Calculated properties

rMS-RPBEl gives C8 Hf1 Mo2 Ta1 Zr4 [C2/m, No. 12] (remark: doubtful: it includes the strain energy of another functional's geometry) a mixing enthalpy with respect to P2/m Zr2TaMoC4 and P2/m Zr2HfMoC4 of -1.037 meV atom⁻¹.